With r2SCAN+U, we obtain for TiTaO4 [I4_1md] (gap: HSE06, wavelength: 589, thickness: 500) a calculated Kane energy at the minimum direct band gap of 0.00 eV.
With r2SCAN, we obtain for orthorhombic Sr2Ge [Pnma] a net magnetization of 0.0 μB/atom.
Calculations on LuCrO3 [Pnma] with r2SCAN yield a maximum local magnetic moment of 2.34 μB, a magnetic polarization J of 0.00 T and an energy of the lowest non-ferromagnetic order relative to the ferromagnetic state of -27 meV per magnetic atom. Measurements on it find an ordered moment of 2.51 μB (for Cr, 4.2 K).
With r2SCAN, we obtain for HfCoGe2 [Pbam] an incompressibility of 149 GPa.
Calculations on Ac3CoO6 [Cmc2_1] with HSE06 yield a calculated Eg^dir of 3.26 eV.
Calculations on ordered Sn0.5Ge0.5O2 [Cmmm] with r2SCANh yield a net magnetization of 0.0 μB/atom.
With r2SCAN, we obtain for hollandite-type KV4O8 a net magnetization of 0.4 μB/atom.
With r2SCAN+rVV10, we obtain for GeTe2 [P-3m1] a D_calc of 6.69 g/cm^3, an energy above the convex hull of competing phases of 98 meV atom⁻¹, an E_coh of 2.97 eV/atom and an electronic density of states at the Fermi level N(EF) of 0.50 per eV per atom.